## gaseous As(NH2)(NHtBu)2⁺, doublet, cation of: aminobis(tert-butylamino)arsine
ωB97X-D3(BJ) results
Hirshfeld charge on the As atom: 0.53 e
Hirshfeld charge on the amido ligand: 0.07 e
Hirshfeld charge on each tert-butylamido ligand: 0.20 e
Hirshfeld spin population on the As atom: 0.34
Hirshfeld spin population on the amido ligand: 0.14
Hirshfeld spin population on each tert-butylamido ligand: 0.25

## gas-phase oxidative addition of CH4 to Pt(CH3)2(CO) to form PtH(CH3)3(CO)
ωB97X-D3(BJ) results
Hirshfeld charge on the Pt in the first reactant: 0.26 e
C-H distance (reacting bond in the second reactant): 1.10 Å
C-H Mayer bond order (reacting bond in the second reactant): 1.00
Hirshfeld charge on the C in the second reactant: -0.17 e

## substitutional V on the Ni site in amorphous Ni55W45, averaged over sites
RPBE on r²SCAN geometries results
remark: the same calculation in r2SCAN missed its lab check; a learned potential made the glass; only 1 site gave a value; sites were chosen for an easy hop of the host's atom
activation energy of the vacancy hop relative to Ni's own (barrier difference less binding): -0.11 eV

## β-Si3N4(0001) with 6.0 OH and 6.0 NH per nm², after adsorbing 1.3 HF per nm², 1.50 nm^2 surface supercell
r²SCAN+rVV10 results
remark: a rebuilt layer, which a real surface needn't reach; the starting surface has a lower form
shift of the vacuum level from the unmodified surface (against the potential deep in the slab): -1.12 eV